| compound | case | theory | remark | transition-state energy relative to the separated reactants [eV] |
|---|---|---|---|---|
| methylated a-SiO2 (SiOCH model) with 2.8 Si-CH3 and 1.4 OH per nm² | reaction O-H* + Mo(C6H6)2 → O-Mo(C6H6)(C6H6·H)*, cell footprint 1.45 nm² | rev-vdW-DF2//r²SCAN+rVV10 | r2SCAN+rVV10 missed its lab check on barriers; a lower path may exist; a structure isn't fully relaxed; one patch of a glass that a learned potential made; the slab may have a lower form | 0.78 |